Calculated properties

compound; symmetry; system; theory; result; experiment
ordered CdTe0.75S0.25; Cm, #8; -; DFT (PBEsol); "theoretical density 5.664 g/cm^3; mean nearest-neighbour distance 2.673 angstrom; length of lattice vector a 16.55 angstrom; cell length b 4.477 angstrom; c-axis lattice parameter 7.730 angstrom; conventional unit-cell parameter β 117.8 deg"; -
B2 LuAu; Pm-3m; +1.5% biaxial strain in the (001) plane; DFT (PBEsol); "theoretical density 14.45 g/cm^3; mean nearest-neighbour distance 3.028 angstrom; minimum first-shell coordination distance d_min of Au 3.028 angstrom; longest Au–neighbour distance in the first coordination sphere 3.028 angstrom; out-of-plane strain normal to (001) -1.458 %"; -
CaMgGe2O6; R-3; -; DFT (PBEsol); "theoretical density 4.132 g/cm^3; mean nearest-neighbour distance 1.941 angstrom; length of lattice vector a 5.030 angstrom; c-axis lattice parameter 16.81 angstrom; average of the 3 shortest interatomic distances from the Ge site 1.871 angstrom"; -
LaP; P63/mmc, #194; -; r2SCAN meta-GGA; "theoretical density 4.930 g/cm^3; mean nearest-neighbour distance 3.062 angstrom; length of lattice vector a 4.221 angstrom; c-axis lattice parameter 7.415 angstrom; average of the 6 shortest interatomic distances from the P site 3.062 angstrom"; LaP (cubic, Fm-3m): density 5.18 g/cm³ (theoretical density)